Simulation summary

## Co2RuSi2 (I4/mmm)
HSE06 results
bulk modulus: 230 GPa

## BaO (P63/mmc), started as wurtzite
PET-OMAD-S (machine-learned potential) results
bulk modulus: 59 GPa
measured: BaO (6-coordinated, Fm-3m): bulk modulus 66.2 GPa

## AlPS4 (I-4)
PET-OMAD-S+D3(BJ) (machine-learned potential) results
bulk modulus: 29 GPa

## MgCu₂SiS₂Te₂ (Fmm2)
PBEsol results
bulk modulus: 63 GPa

## manganese iron telluride (MnFeTe₂) (P4̄m2)
rVV10 results
remark: doubtful: the cells may be in different spin or electronic states, so their differences needn't come from the stated change
bulk modulus: 43 GPa

## CoGe4 (Ccce)
r2SCAN results
remark: doubtful
bulk modulus: 105 GPa

## intermetallic Ta₄Cr₃ (P6/mmm)
HISS+SOC results
bulk modulus: 242 GPa

## intermetallic MgTiCuZn (F4̄3m)
HISS results
bulk modulus: 99 GPa

## Sn2Ge3C (Cm)
PET-OMAD-S (machine-learned potential) results
bulk modulus: 74 GPa

## magnesium tantalum carbide (MgTa₂C) (R3m)
MACE-MPA-0 (machine-learned potential) results
bulk modulus: 136 GPa

## bismuth ruthenium aluminum oxide (Bi₂RuAlO₆) (R3̄)
MACE-MPA-0 (machine-learned potential) results
bulk modulus: 113 GPa

## barium titanium tin sulfide (Ba₂TiSnS₆) (Fm3̄m)
PBEsol results
bulk modulus: 71 GPa